With DFT (r2SCAN), we obtain for a (001) slab of BaH₄O₂Br₂ (space group C2/c) (15.2 Å thin film) a surface formation energy of 0.22 J/m^2. With hybrid DFT (HSE06), we obtain for a (110) slab of NbRhSb (space group F4̄3m) (10.9 Å thin film) an E_vac − E_F of 4.57 eV. With hybrid DFT (HSE06), we obtain for a Mo-on-Nb substitution in Hf₄NbC₄ (space group I4/m) (1 out of 4) a ΔE_sub of 1.04 eV. Calculations on a (101̄1) slab of Pt₆Zn₈Al (space group R3̄) (11.7 Å thin film) with DFT (PBEsol) yield a calculated bandgap of 0.00 eV. With DFT (PBEsol), we obtain for a (0001) slab of Ta₃W₄Mo₂ (space group P3̄m1) (16.5 Å thin film) an E_vac − E_F of 3.76 eV. Calculations on SrBi₂S₆ (space group P3̄1m) with DFT (PBEsol) yield a mean atomic volume of 27.3 Å³ per atom. Calculations on a Cd-on-Ag substitution in CaAgZnSi₂ (space group I4̄m2) (1 out of 5) with DFT (LDA) (remark: doubtful: it includes the strain energy of another functional's geometry) yield a ΔE_sub of 0.61 eV. Calculations on the (001) surface of WNiSi (space group Pnma) (3.5 Å film) with BEEF-vdW yield an average DOS within approximately ±0.2 eV of the Fermi level of 0.734 states/eV per atom. Calculations on a slab model of the (010) surface of Mg₂NiGa₃ (slab thickness of about 8 Å, indexed in the ordered cell, Mg atoms nearest the surface replaced with Li) with DFT (LDA) yield an E_vac − E_F of 3.35 eV. Calculations on Sc₂CrF₈ (space group C2/m) with HISS yield a net magnetic moment μ of 0.36 μB/atom. With hybrid DFT (HSE06), we obtain for MgZnS2 (space group Pmc21) a calculated bandgap of 3.88 eV. Calculations on the (100) surface of Ba4SbTe2Br (space group I4/mmm) (6.9 Å film) with DFT (r2SCAN) yield a valence band maximum below the vacuum level of 3.44 eV. Calculations on a Ru-on-Nb substitution in WC-type NbN (1 out of 18) with DFT (r2SCAN) yield an average DOS within approximately ±0.4 eV of the Fermi level of 0.145 states/eV per atom. With HSEsol, we obtain for a neutral Te vacancy (site 1 of 2) in a sheet of CuAlTe2 (36-atom cell) an electron affinity (EA) of 3.48 eV. Calculations on the (100) surface of Cs2SbOF5 (space group I4mm) (12.6 Å film) with HISS yield a valence band maximum below the vacuum level of 7.84 eV. Calculations on ordered Ru₅Si₀.₅Ge₀.₅ (space group C2/m) with PET-MAD-S 1.6 (machine-learned potential) yield an isotropic shear modulus μ (Hill approximation) of 104.2 GPa, a VRH-averaged elastic modulus E of 274.2 GPa, a max. Γ phonon freq. (computed cell) of 267.4 cm^-1, a mixing energy relative to Ru₅Ge and Ru₅Si in the Cmmm structure of 1.703 meV atom⁻¹, a Poisson's ratio from the Hill-averaged bulk and shear moduli of 0.316 and a speed of sound (longitudinal, polycrystalline) of 5.851 km/s. With GAM, we obtain for Sc₄Zr₂Al₂SiC (space group I4/mmm) a Θ_D (elastic) of 524.0 K. Calculations on the (110) surface of Sc3BC3 (space group P4/mmm) (11.7 Å film) with DFT (LDA) yield an E_vac − E_F of 4.06 eV. With MS-B86bl, we obtain for a (100) slab of IrRh₃ (space group I4/mmm) (3.8 Å thin film) a calculated bandgap of 0.00 eV. With DFT (LDA), we obtain for a slab model of the (101) surface of Ca₂ScPd₃ (thickness t ≈ 10 Å (ordered-cell indices)) an average DOS within approximately ±0.2 eV of the Fermi level of 0.613 states/eV per atom. With HSEsol, we obtain for Cs₂BiF₆ (space group Fm3̄m) a calculated bandgap of 0.00 eV. Calculations on a neutral missing I atom in KHgC₂N₂I (space group Cmcm) (28 atoms per supercell, pure elements as reference) with PET-OMat-S+D3(BJ) (machine-learned potential) yield a formation energy of 1.48 eV. Calculations on a Cl-on-Te substitution in wurtzite MgTe (1 out of 18) with DFT (r2SCAN) (remark: doubtful: the moment doesn't fit the electron count, so bands are partly filled on this k-mesh) yield a calculated widest band gap in the vicinity of the Fermi level of 2.574 eV and a calculated HOMO-LUMO gap of 0.000 eV. When undoped MgTe (β, wurtzite, P63mc) is measured, the band gap is 3.49 eV (direct). With r²SCAN+rVV10, we obtain for In₂TiSe₃ (space group P2₁/m) an E_form of -0.82 eV atom⁻¹.